First-principles data

Crystal, Case, Functional, Remark, "Infrared intensity (per cell, field normal to the surface) [km/mol]"
α-cristobalite SiO2(101) with 4.9 single silanols per nm², "band of the bend of OH bonded to Si (mixed with the Si-O stretch of OH bonded to Si; motion of the slab's own bonds; 2 modes per cell) at the reacting site before the step O-H* + SiMe3(NC4H8) → O-SiMe2(NC4H8)* + CH4, 1.6 nm² cell", PBEsol, not checked against measurements, 30